MgRuP2 [R3m], lattice parameters set to CdRuP2 values
functional: PBE
Fermi velocity averaged over the Fermi surface: 3.165 10⁵ m/s

TlInNP [R3m], 3 GPa
functional: PBE
remark: doubtful
Fermi velocity averaged over the Fermi surface: 3.972 10⁵ m/s

AuIn2 [P-3m1]
functional: LDA
remark: doubtful
Fermi velocity averaged over the Fermi surface: 10.91 10⁵ m/s

B2 VMn, applied [001]–[110] shear of +1.8%
functional: PBEsol
Fermi velocity averaged over the Fermi surface: 5.064 10⁵ m/s
E_strain: 1.223 meV atom⁻¹
σ_shear: 1.844 GPa